{"formula": "Ca2PtSi2", "sg": "C2/m", "xc": "DFT-r2SCAN", "color coordinate L*": 69, "CIE a*": 3, "color parameter b*": -3, "C* value in CIELAB color space": 4}